GGA-PBEsol predicts that FrLiZnSe₂ (I4̄m2, no. 119) has a volume of 25.6 Å³ per atom.
rigid-ion Morse (force field) gives Zn₂ZrSn₃O₁₀ (Cm, no. 8) a volume of 13.1 Å³ per atom.
r²SCAN predicts that Sr2Sb2O4BrCl (Pm) has a volume of 22.0 Å³ per atom.
r²SCAN gives VMoNi₁₄ (Imm2, no. 44) a volume of 10.8 Å³ per atom.
PET-MAD-S 1.6 (machine-learned potential) gives Cs₂Rb₂OAt₂ (I4/mmm, no. 139) a volume of 47.3 Å³ per atom.
GGA-PBEsol predicts that Hg₄Zn₂Se₃Te₂S (Cm, no. 8) has a volume of 27.9 Å³ per atom.
MS-B86bl gives La3Ni2IrZn3 (P-6) a volume of 20.0 Å³ per atom.
r²SCAN gives CdSeO₄ (cadmium selenate) (Pmn2₁, no. 31) a volume of 13.6 Å³ per atom.
GGA-PBEsol gives Sr2Pd3ZnGa4 (P-4m2) a volume of 19.6 Å³ per atom.
GAM predicts that V₈In (C2/m, no. 12) has a volume of 14.5 Å³ per atom.
PET-OMat-S (machine-learned potential) predicts that Ti₂VS₃ (P6₃22, no. 182) has a volume of 14.4 Å³ per atom.
rVV10 predicts that Nb₄SeS (Imma, no. 74) has a volume of 19.1 Å³ per atom.